With PBEsol ΔSCF on r2SCAN+rVV10 geometries, we obtain for a surface Si atom (bonded to 3 Si, and to Cl of the adsorbate; 0.3 Å below the adsorbate-free surface's top heavy atom) beside reacted SiMeCl3 (split into CH3Cl2Si (on Si) and Cl (on Si)) on bare Si(100), with buckled dimers (p(2×2)) (coverage 0.85 per nm²) (remark: its lab check passed, but had no case like this; other products may be lower) a Si 2p3/2 core-level binding energy (CLBE, from the surface's pre-adsorption vacuum level, aligned to one measured peak) of 105.13 eV and a Si 2p3/2 BE shift from the substrate signal of 0.79 eV.